compound	symmetry	system	theory	calculated band gap [eV]
zirconium(IV) molybdate	C2/m, #12	+3.38% [100]/[010] shear strain	HSE06+D3(BJ)	4.68